Compound & Space group & Theory & Energy of formation [eV per atom] & lab value \\
\hline
Li5DyS4 & R3m & DFT (r2SCAN) & -1.72 & - \\
orthorhombic LaRhC₂ & Amm2, #38 & DFT (r2SCAN) & -0.43 & - \\
orthorhombic LiEuSb & Pnma, #62 & DFT (r2SCAN) & -1.11 & - \\
rock-salt AgBr & - & rev-vdW-DF2 & -0.31 & formation enthalpy = -99.51 kJ/mol (298 K) \\
tetragonal MgAg₂Sn & I4/mmm, #139 & DFT (PBE) & -0.11 & - \\
tetragonal Bi₃O₃SF & I4mm, #107 & r2SCAN+rVV10 & -1.37 & - \\
monoclinic CsAgH₂ & C2/c, #15 & DFT (r2SCAN) & -0.13 & - \\
Na4Cu2S3 & C2/m & DFT (r2SCAN) & -0.92 & - \\
NaIn2GaF6 & Fm-3m & DFT (PBE) & -2.29 & - \\
rhombohedral Tl₃InCl₆ & R3̄, #148 & HSEsol & -1.14 & - \\
Sr2CoO3Cl & Pmmn & r2SCAN+rVV10 & -2.49 & - \\
tetragonal KBa₂Bi₂O₇ & I4mm, #107 & DFT (r2SCAN) & -1.90 & - \\
LuY2Ni3Pb3 & Amm2 & DFT (r2SCAN) & -0.47 & - \\
orthorhombic MnSn₃S₄ & Pmn2₁, #31 & DFT (r2SCAN) & -0.60 & - \\
Ba2ZnGe3 & P6/mmm & DFT (r2SCAN) & -0.60 & - \\
RbBiO3 & Pmmm & r2SCAN+rVV10 & -1.25 & - \\
tetragonal Mn₂Fe₂Ge & P4/nmm, #129 & DFT (r2SCAN) & 0.00 & - \\
tetragonal NbMn₂Co₄Ge & P4/mmm, #123 & DFT (r2SCAN) & -0.23 & - \\
YbTaO3 & Pnma & DFT (r2SCAN) & -3.04 & - \\
tetragonal BaPdZnAs₂ & I4/mmm, #139 & DFT (PBE) & -0.71 & - \\
monoclinic Cs₄K₂Ni₂O₇ & C2/m, #12 & r2SCAN+rVV10 & -1.31 & - \\
WOCl3 & P-1 & r2SCAN+rVV10 & -1.48 & WOCl3 (phase not stated): formation enthalpy = -694.1 kJ/mol (single crystal) \\
hexagonal TaRu₃ & P6₃/mmc, #194 & DFT (PBE) & -0.18 & - \\
orthorhombic CdGeSeBr₂ & Cmc2₁, #36 & r2SCAN+rVV10 & -0.66 & - \\
cubic BaPdF₂ & Fm3̄m, #225 & DFT (PBE) & -2.09 & - \\
elpasolite-type Cs₂AgInF₆ & - & PBE0 & -2.51 & - \\
Sc2OS & P63/mmc & DFT (PBE) & -2.32 & - \\
orthorhombic NaLiCoN & Amm2, #38 & DFT (r2SCAN) & -0.21 & - \\
rhombohedral MgSn₂WO₆ & R3m, #160 & r2SCAN+rVV10 & -2.06 & - \\
Cs2Sr2(O2)3 & P63/m & DFT (r2SCAN) & -1.57 & - \\
orthorhombic Y₂ZnTiO₆ & Pmmn, #59 & r2SCAN+U & -3.34 & - \\
triclinic SbSiSeS₂ & P1̄, #2 & rev-vdW-DF2 & -0.39 & - \\